We ran LAK on r²SCAN geometries on β-Ga2O3 (C2/m) with 5.56% Se occupancy of the O sublattice (N_Se = 3.2×10²¹ cm⁻³) (periodic array of neutral dopants, site beside 3 Ga (1 of them tetrahedral), at the undoped r2SCAN lattice, no spin-orbit coupling) (remark: not checked against measurements) and found that its band velocity relative to the undoped band's (corrected for the array's band folding, conduction band, at the level that one electron per dopant would reach) is 0.99, its spectral weight kept by the unfolded band (conduction band, at the level that one electron per dopant would reach) is 88 %, its share of the band on Se (conduction band, at the level that one electron per dopant would reach) is 3.1 % and its share of the band on the replaced atom before doping (conduction band, at the level that one electron per dopant would reach) is 3.2 %.

When Hf(Ga) in GaAs (charge 0, spin 1/2, about D2 symmetry, nucleus: As with 4 Ga at 2.44 to 2.46 Å, 6.23 Å from the atom with the most spin, mean of 4 alike) is calculated with HSE06 (remark: the isotropic part lacks core polarization; in a test radical the isotropic part was over 25% off the all-electron value), the isotropic ⁷⁵As hyperfine coupling a is 13.9 MHz and the axial ⁷⁵As hyperfine coupling b (A∥ = a + 2b) is 1.22 MHz.

When Pb(Al) in InAlP2 in P-4m2 is calculated with HSE06 (remark: this method missed its lab check on levels), the zero phonon line (hole capture at charge 0) is 1.46 eV, the relaxation energy (hole capture at charge 0) is 0.27 eV, the mean phonon energy (hole capture at charge 0) is 36 meV, the lower bound on the Huang Rhys factor (hole capture at charge 0) is 7.6, the classical barrier to nonradiative capture (hole capture at charge 0) is 1.29 eV and the emission peak if radiative (hole capture at charge 0) is 1.18 eV.

We ran r2SCAN on the S(N)–Va(Al) center in AlN (net spin 3 μB at charge +1 and 2 μB at charge 0) (remark: the spin is unsure; this method missed its lab check) and found that its transition level above valence band (+1/0) is 1.07 eV and its transition level below conduction band (+1/0) is 3.84 eV.

We ran BEEF-vdW on rev-vdW-DF2 geometries on an ordered monolayer of the phosphonic acid C12H27O3P (R-PO(OH)2 → RPO3H* + ½ H2, R = dodecyl) on bare Pd(111) (5.09 molecules per nm², 1 per cell) (remark: this kind of calculation missed its lab check; r2SCAN+rVV10's magnetism here may be an artefact; such changes were mostly too negative) and found that its change in work function on coating is -1.45 eV.

We ran RPBE//rev-vdW-DF2 on adsorbed CH3CH(CH3)OH → adsorbed CH3CH(CH3)O + adsorbed H on Ir(111) bearing 2.5 Me-amd ligands per nm² (1.61 nm² cell, Me-amd: N,N'-dimethylacetamidinate) (remark: any barrier to entering the layer is left out) and found that its energy of the transition state relative to the gas-phase reactant is 1.43 eV.

We ran r²SCAN ΔSCF on r²SCAN+rVV10 geometries on a surface Ti atom (bonded to 5 N, and to O of the adsorbate; 0.3 Å above the adsorbate-free surface's top heavy atom) beside intact adsorbed MoOCl4 on clean (100) surface of TiN (coverage 0.86 per nm²) (remark: its lab check passed, but had no case like this; partly dissociated, with a bond stretched by over 18%; may be in another magnetic state) and found that its initial-state part of the Ti 2p3/2 shift (relative to the substrate's own line) is 0.30 eV.

When BAs (F-43m) with C on 1.56% of the As sites (5.7×10²⁰ cm⁻³) (periodic array of neutral dopants, at the undoped r2SCAN lattice, no spin-orbit coupling) is calculated with HSE06 on r²SCAN geometries (remark: not checked against measurements), the Fermi level below the valence band edge (undoped host with as many holes in jellium) is 0.253 eV.

We ran HSE06 on Bi on Se's site in Ge4Se3S in P-1 (an ordered alloy, on the 2i site with 3 Ge neighbours at a mean 2.57 Å) (remark: spin-orbit coupling matters here, and is left out; may be too deep; a charge may not be stable; not checked against measurements) and found that its transition level above valence band (0/-1) is 0.48 eV and its transition level below conduction band (0/-1) is 0.99 eV.

We ran dielectric-dependent r²SCAN hybrid on r²SCAN geometries on substitutional As on the Al site at the Al-core 30° Shockley partial in AlAs in F-43m (Burgers vector 1/6⟨112⟩, line along ⟨110⟩, glide plane (111), core structure: glide set, with its core atoms paired along the line, one defect per 16.1 Å of line) (remark: the same calculation in r2SCAN missed its lab check in Si; includes the potential of a charged line, which depends on the cell) and found that its binding energy to the dislocation (positive if they attract, Fermi level at mid-gap, charge +2 at the core and +1 in the bulk) is 1.83 eV.

When a Hf atom (bonded to 4 Cl, and to 2 S and Zn of the surface) of intact adsorbed HfCl4 on bare zinc-blende ZnS(110) (coverage 0.82 per nm²) is calculated with r²SCAN ΔSCF on r²SCAN+rVV10 geometries (remark: not checked against measurements; less sure for a transition metal in a compound), the initial-state part of the Hf 4f7/2 shift (relative to Hf bonded to 4 Cl in gaseous HfCl4) is 0.07 eV.

When Sc on Hf's site next to Ti on Hf's site in HfZrO4 in Pc (polar orthorhombic phase, Hf and Zr in alternate (001) planes, charge 0, spin 1/2, about C1 symmetry, nucleus: Ti with 7 O at 1.86 to 2.34 Å, part of the defect, 2.16 Å from the atom with the most spin) is calculated with HSE06 (remark: transition-metal guests' couplings missed their lab check; a lower, rearranged state exists; much of the isotropic part may be the PAW potential's error; the orbital term is left out, and may be large), the principal ⁴⁷Ti hyperfine value (smallest in size) is 2.26 MHz, the principal ⁴⁷Ti hyperfine value (middle in size) is 2.85 MHz, the principal ⁴⁷Ti hyperfine value (largest in size) is 3.14 MHz and the core-polarization part of the isotropic ⁴⁷Ti hyperfine coupling is -1.71 MHz.

When the reaction Al(N(CH3)3)* → Al* + N(CH3)3* on Al/Cu-terminated η2-CuAl(001) (axes b < c < a) is calculated with harmonic transition-state theory on optB88-vdW//rev-vdW-DF2 (remark: the same calculation in rev-vdW-DF2 missed its lab check on barriers), the log10 of the forward rate constant in s⁻¹ (200 °C) is 6.2, the log10 of the forward rate constant in s⁻¹ (300 °C) is 7.5, the log10 of the forward rate constant in s⁻¹ (400 °C) is 8.4 and the log10 of the backward rate constant in s⁻¹ (300 °C, per site at unit coverages) is 6.5.

When an O atom (bonded to 3 In and 1 Ga; 3.30 Å from the defect) at an O vacancy (charge 0; the missing O was bonded to 1 Ga and 3 Zn; nearest metals Zn at 1.6 Å, Ga at 1.7 Å, Zn at 2.3 Å, Zn at 2.5 Å and In at 3.2 Å) in amorphous In-Ga-Zn-O (In:Ga:Zn = 3:2:1) is calculated with HSE06 on r²SCAN geometries (remark: such values missed their lab check; a learned potential made the glass), the quadrupole coupling C_Q of ¹⁷O is 2.73 MHz.

We ran HSE06 on r²SCAN+rVV10 geometries on the perovskite polymorph of NaTaO3 ((110) film at 0% biaxial strain, space group P-1) (remark: not checked against measurements) and found that its calculated band gap is 4.26 eV.

When an N atom (bonded to 4 Ti at 1.97 to 2.21 Å; 2.4 Å from the defect's centre; 0.5 Å into the electrode from the electrode's outer plane) at interstitial F (0.6 Å outside the electrode's outer plane) in a stack of (010)-oriented monoclinic HfO2 between two (001)-oriented TiN electrodes with O added at an areal density of 7.5 nm⁻² is calculated with LAK ΔSCF on r²SCAN geometries (remark: atoms' shifts narrowly missed their lab check; one small model of the interface; includes a wider rearrangement of the stack; atoms move off their sites), the core-level N 1s binding-energy shift (relative to the same atom without the defect) is -0.70 eV.

When Co substituting for Al at the Σ9 (221)[1-10] symmetric tilt grain boundary in CsCl-type NiAl (one solute atom per 0.74 nm²) is calculated with RPBE (remark: not checked against measurements; the cut leaves faces that lie above the crystal's plain ones), the Rice-Wang change in the work of separation per solute atom (negative if embrittling) (solute at its most stable site on either fracture surface) is -0.02 eV.

When an orthorhombic (Pca2_1) ZrO2(001) ferroelectric capacitor with W(110) electrodes at zero bias (8 cation planes thick, bcc W strained to fit the film, abrupt single-domain model, polarization counted from cubic fluorite, with 1/2 O removed and 1/2 F added for each outermost cation at its top interface, polarized away from the top interface) is calculated with RPBE on r²SCAN+rVV10 geometries (remark: not checked against measurements; includes any change in the interface's reconstruction), the energy change from the stoichiometric interface (relative to O2 and F2 at 0 K, uncorrected) is 0.23 eV per O replaced.

We ran RPBE//rev-vdW-DF2 on the reaction Si2H6* → 2 SiH3* on Si-terminated tetragonal WSi2(112) precovered with 4.8 CH3 per nm² (1.24 nm² cell) (remark: not checked against measurements) and found that its reaction energy (each species adsorbed separately) is 1.10 eV.

We ran r²SCAN ΔSCF on Au on Si's site next to Ga on Si's site in diamond cubic Si in Fd-3m (charge -2, atom: Si with 3 Si at 2.32 to 2.36 Å and 1 Au at 2.36 Å, 2.4 Å from the defect) (remark: such values missed their lab check; one k-point can split like atoms by about 0.3 eV; the frozen core may make Si's shifts 10 to 20% too large) and found that its core-level Si 2p binding-energy shift (relative to the perfect crystal) is -1.18 eV, its initial-state part of the Si 2p shift (relative to the perfect crystal) is -1.11 eV and its final-state (screening) part of the Si 2p shift (relative to the perfect crystal) is -0.07 eV.

We ran HSE06 on a near-interface V_O–H defect in the a-Al2O3/β-Ga2O3(-201) stack (0.7 Å into the amorphous Al2O3 from interface 2) (remark: one site in one model; a lower structure may be missing; the passivant doesn't stay bonded at the defect; its depth differs with its charge; not checked against measurements) and found that its binding energy (positive if bound) relative to interstitial H 4.3 Å into the β-Ga2O3 (Fermi level at the VBM of β-Ga2O3) is 1.12 eV.

We ran DD-r²SCAN on N on O's site next to N on O's site in monoclinic HfO2 in P21/c (in its lowest form at each charge) (remark: not checked against measurements) and found that its relaxation volume (charge +4, Fermi level at the valence band top) is 6.3 Å³, its relaxation volume (charge +4, Fermi level at the conduction band bottom) is 11.3 Å³, its slope of the formation energy with tensile biaxial strain in the (001) plane (charge +4, Fermi level at the valence band top) is -96 meV/% and its slope of the formation energy with tensile strain under uniaxial stress along [100] (charge +4, Fermi level at the valence band top) is 75 meV/%.

We ran r²SCAN + T-matrix and Boltzmann transport on Fe(i) in monoclinic ZrO2 in P21/c (charge +3, 3 unpaired electrons, no free-carrier scattering, 1e20 defects/cm³, axes a < b < c) (remark: this method missed its lab check on dopants that give free carriers; the defect's scattering is probably a little low; leaves out scattering by the defect's spin or reorientation; the host's anharmonic force constants fit less well than usual) and found that its lattice thermal conductivity at 300 K (along a) is 8.65 W/(m K), its lattice thermal conductivity at 300 K (along b) is 9.84 W/(m K) and its lattice thermal conductivity at 300 K (perpendicular to a and b) is 7.68 W/(m K).

When an O atom (bonded to 4 In; 3.25 Å from the defect) at an O vacancy with one H 2.2 Å away (charge -1; as H on metal; the missing O was bonded to 2 In and 1 Zn; the metals nearest to the vacant site are In at 1.6 Å, Zn at 1.7 Å, In at 2.4 Å, Ga at 3.3 Å and In at 3.5 Å) in amorphous In-Ga-Zn-O (In:Ga:Zn = 3:1:1) is calculated with HSE06 on r²SCAN geometries (remark: such values missed their lab check; a learned potential made the glass; it may ionize in a larger cell; metals trap two of the electrons, and in HSE06 such forms are almost never as stable as charge +1), the quadrupole coupling C_Q of ¹⁷O is 2.26 MHz.

When the reaction SiICH3* → CH3* + SiI* on Si-terminated Mo5Si3(110) is calculated with optB88-vdW//rev-vdW-DF2 (remark: not checked against measurements), the reaction energy (each species adsorbed separately) is 0.33 eV.

When an unsupported (0001) film with a thickness of 1.28 nm, made of WC in P-6m2 (9 atomic layers, both faces W-terminated, with 6.8 Cl atoms/nm² adsorbed in an ordered layer on the top face, 300 K, current along [11-20]) is calculated with PBEsol + non-self-consistent spin-orbit coupling on rescaled r²SCAN geometries (remark: not checked against measurements; the adsorbed atoms are so close that they probably repel and overlap), the ballistic conductance per width (Fermi level shifted by -0.2 eV) is 5.80 G₀/nm, the ballistic conductance per width (Fermi level shifted by -0.1 eV) is 5.91 G₀/nm, the ballistic conductance per width (Fermi level shifted by +0.1 eV) is 6.35 G₀/nm and the ballistic conductance per width (Fermi level shifted by +0.2 eV) is 6.73 G₀/nm.

We ran r²SCAN+rVV10 on the band of the symmetric N-H stretch of NH2 bonded to Mo and N (one mode per cell) at the reacting site after the step N2H4 → NHNH2* + H* (N2H4 dissociates at a bond to H) on clean (110) surface of molybdenum (1.1 nm² cell) (remark: not checked against measurements; the product may have lower forms) and found that its infrared intensity (per cell, field normal to the surface) is 0.9 km/mol.

When MgZnO2 (Pmc21) with Si on 6.25% of the Mg sites (1.3×10²¹ cm⁻³) (ordered alloy, periodic array of neutral dopants, at the undoped r2SCAN lattice, no spin-orbit coupling) is calculated with r2SCAN (remark: the same calculation in HSE06 missed its lab check), the calculated change in the band gap (undoped host with as many electrons in jellium) is -0.061 eV, the rise of the absorption edge (undoped host with as many electrons in jellium) is 1.540 eV, the optical effective mass (undoped host with as many electrons in jellium) is 0.599 m_e and the unscreened plasma energy (undoped host with as many electrons in jellium) is 2.47 eV.

When gaseous CoH(CO)2 (name: dicarbonylhydridocobalt) is calculated with G0W0@ωB97X-D3(BJ)//ωB97X-D3(BJ) (remark: not checked against measurements), the binding energy of occupied level 1 (counted from the highest, with levels of like energy grouped) is 8.5 eV, the binding energy of occupied level 2 (counted from the highest, with levels of like energy grouped) is 8.6 eV, the binding energy of occupied level 3 (counted from the highest, with levels of like energy grouped) is 8.8 eV, the binding energy of occupied level 4 (counted from the highest, with levels of like energy grouped) is 9.8 eV, the binding energy of occupied level 5 (counted from the highest, with levels of like energy grouped) is 10.1 eV and the binding energy of occupied level 6 (counted from the highest, with levels of like energy grouped) is 10.3 eV.

When an O atom (bonded to 2 Ga and 1 Zn; 3.55 Å from the defect) at an O vacancy holding one H (charge +1; as H on metal; the missing O was bonded to 1 Ga and 2 Zn; nearest metals Zn at 1.6 Å, Zn at 1.9 Å, Ga at 2.8 Å, Ga at 3.2 Å and Ga at 3.4 Å) in amorphous Ga-Zn-O with Ga:Zn = 1:1 is calculated with r2SCAN (remark: such values missed their lab check; a learned potential made the glass; includes a lasting rearrangement of the glass), the quadrupole coupling C_Q of ¹⁷O is 6.12 MHz and the field-gradient asymmetry η is 0.54.

When the reaction Ga* + 3 HCl(g) + 2 CH3CN(g) → Ga vacancy holding 3 H + GaCl3(CH3CN)2(g) at a top Ga atom (originally bonded to 3 O) on bare β-Ga2O3(010) (1.37 nm² cell) is calculated with HSE06-D3(BJ)//r²SCAN+rVV10 (remark: not checked against measurements; the surface is metastable, as it has a lower form), the overall reaction energy per atom removed is -5.12 eV.

We ran rev-vdW-DF2 on the band of the Al-Mo stretch of Mo bonded to four Al, two Cl and O (mixed with the motion of the slab's own bonds; one mode per cell) at the reacting site after the step MoO2Cl2 → MoOCl2* + O* on clean (111) surface of aluminum (1.1 nm² cell) (remark: not checked against measurements; the product may have lower forms; less sure, as it couples to atoms that were held) and found that its infrared intensity (per cell, field normal to the surface) is 3.5 km/mol.